## on Ru(101̄5), the step Ru(cyclo-CCHCHCHCHCH)(a) → Ru(a) + cyclo-CCHCHCHCHCH(a)
harmonic transition-state theory on rev-vdW-DF2 results
remark: this method missed its lab check on barriers; no saddle, and the path may rise further
log10 of the forward rate constant in s⁻¹ (200 °C): 9.4
log10 of the forward rate constant in s⁻¹ (300 °C): 9.9
log10 of the forward rate constant in s⁻¹ (400 °C): 10.3
log10 of the backward rate constant in s⁻¹ (300 °C, per site at unit coverages): 9.3